Computed values

r2SCAN on r2SCAN+rVV10 geometries predicts that a surface Si atom (bonded to H and 2 Si, and to C of the adsorbate; 1.4 Å below the adsorbate-free surface's top heavy atom) beside reacted acetylacetone (enol) (inserted into a surface Si-Si bond) on Si(100)-(2×1), with one OH and one H on each dimer, and every OH on the same side of the row (coverage 0.85 per nm²) (remark: other products may be lower) has a Q_Bader of Si (ground state) of 1.26 e and a Bader atomic charge q(Si) in the core-hole final state, hole charge counted of -0.07 e. r2SCAN on r2SCAN+rVV10 geometries predicts that a Si atom (bonded to 2 N and 2 C) of intact adsorbed SiMe2(NMe2)2 on dried a-SiO2 slab with a free OH coverage of 1.4 nm⁻² and strained Si exposed at the surface (adsorption density 0.69 nm⁻²) (remark: one small patch, and a learned potential made the glass; the surface is metastable, as it has a lower form) has a Q_Bader of Si (ground state) of 2.91 e, a Bader atomic charge q(Si) in the core-hole final state, hole charge counted of 2.32 e and an adsorbate Bader electron gain in the core-hole state (overstates charge transfer) of 0.08.